Computed values

Compound & Space group & Method & Result \\
\hline
TlZnF3 & Pm-3m & r2SCAN+rVV10 & volume 13.8 Å³/atom \\
Ni4CoTh & Cmmm, orthorhombic & r2SCAN meta-GGA & theoretical band gap 0.00 eV \\
CuFe2Cr3S8 & R-3m & r2SCAN meta-GGA & density 3.98 g/cm³; energy above competing phases 77 meV/atom; cohesive energy 4.14 eV/atom \\
Ni3CrB4 & Pm, monoclinic & r2SCAN meta-GGA & formation energy -0.29 eV/atom \\
Ba2KIO6 & P21/c, monoclinic & DFT (PBE) & net magnetic moment 0.00 μB/atom \\
La2BaS4 & I-42d, tetragonal & HSE06, on the structure from r2SCAN+rVV10, of the electrons alone, at long wavelengths & refractive index in HSE06 2.505; birefringence in HSE06 0.025 \\
ScSCl & P63mc, hexagonal & DFT (PBE) & density 2.29 g/cm³; energy above competing phases 51 meV/atom; cohesive energy 4.86 eV/atom \\
SrRu3B2 & P6/mmm & r2SCAN meta-GGA & density 8.36 g/cm³; cohesive energy 5.71 eV/atom; states at Fermi level 0.64 per eV per atom \\